Calculations on the (110) surface of Mg1 Rh1 Zr2 (P4mm) (4.6 Å thin film) with PBEsol yield an E_vac − E_F of 3.68 eV.